First-principles data

[r2SCAN+rVV10] Chevrel phase CeMo6S8, (21-31)-oriented surface: surface energy γ = 1.0 J m⁻²
[DFT (r2SCAN)] MgPdTe [F-43m], (110) surface: surface energy γ = 0.7 J m⁻²
[DFT (r2SCAN)] ScRh3Al2 [#164], (10-14)-oriented surface: surface energy γ = 2.0 J m⁻²
[DFT (r2SCAN)] K2TiS3 [#15], (20-1)-oriented surface: surface energy γ = 0.2 J m⁻²